DFT results

PtSe2, sheet by DFT-LDA => conduction band minimum below the vacuum level 4.59 eV
ordered WSe1.5S0.5, sheet by GGA-PBEsol (remark: doubtful) => conduction band minimum below the vacuum level 3.43 eV